Computed values

Calculations on MgAg4Au (C2/m) with r2SCAN meta-GGA yield an absorption of a small sphere in water (400 to 700 nm) of 33 μm²/μm³ and an absorption of a small sphere in water (700 to 1350 nm) of 0.93 μm²/μm³.
With r2SCAN meta-GGA, we obtain for Ir (R3̄m) an absorption of a small sphere in water (400 to 700 nm) of 7.3 μm²/μm³ and an absorption of a small sphere in water (700 to 1350 nm) of 2.2 μm²/μm³.
Calculations on Hg₂InSe (C2/m) with r2SCAN+rVV10 yield an absorption of a small sphere in water (400 to 700 nm) of 10 μm²/μm³ and an absorption of a small sphere in water (700 to 1350 nm) of 1.4 μm²/μm³.
Calculations on Sr₂Mg₃Au₂ (C2/m) with r2SCAN meta-GGA yield an absorption of a small sphere in water (400 to 700 nm) of 26 μm²/μm³ and an absorption of a small sphere in water (700 to 1350 nm) of 5.3 μm²/μm³.